Calculated properties

[DFT (PBE)] Ni2AgSn (R-3m), Cu substituting for Ag, under +1.6% of biaxial strain in the (111) plane, 12.5% Cu: near-Fermi-level density of states (DOS, window half-width ≈ 0.4 eV) = 0.595 states/eV per atom
[DFT (PBE)] (11-20) CuPt-ordered Ga2AsSb surface (R3m, no. 160), 4.2 Å thick: calculated lowest direct band-gap energy E_dir = 1.621 eV; vs expt.: bulk GaAs0.5Sb0.5 (alloy, F-43m): band gap 0.81 eV
[r²SCAN+rVV10] In3Ga3Se2Te4 (Cm, no. 8), antimony incorporated on the tellurium sublattice (site 2 of 4), 1 in every 12 substituted (remark: doubtful: it includes the strain energy of another functional's geometry): substitutional energy = 1.47 eV
[r2SCAN meta-GGA] Zn3Cd2S4Se (Cm): volume per atom = 22.4 Å³ per atom